Simulation summary

hydroxylated ZnO(10-10) surface of wurtzite with 3.0 terminal OH, 3.0 bridging OH and 3.0 H2O molecules per nm², surface O atom (bonded to H and Zn, and to Zn of the adsorbate; accepting an H bond from O; 0.1 Å above the adsorbate-free surface's top heavy atom) beside the adsorbed product of the step O-H* + ZnEt2 → O-ZnEt* + C2H6, θ = 0.75 nm⁻² by PBEsol ΔSCF on r2SCAN+rVV10 geometries (remark: its lab check passed, but had no case like this; the product may have lower forms) -> binding energy Eb of the oxygen 1s level with respect to the vacuum level of the surface without adsorbates (calibrated to one measured line) 536.86 eV, ΔEB(O 1s) relative to the substrate line 1.81 eV
monoclinic HfO2 (space group P21/c), Os on Hf's site, charge +3, spin 1/2, about C1 symmetry, nucleus: O with 1 Os at 1.83 Å and 2 Hf at 2.27 to 2.28 Å, 1.83 Å from the atom with the most spin by hybrid DFT (HSE06) -> ¹⁷O Fermi contact term 0.83 MHz, anisotropic part b of the ¹⁷O hyperfine interaction (A∥ = a_iso + 2b) -13.3 MHz, electric quadrupole interaction constant eQV_zz/h of O-17 6.31 MHz, asymmetry parameter η 0.45, integrated spin magnetization in the atom's Voronoi volume 0.021 electrons, p-orbital spin population in the atom's PAW sphere 0.004 electrons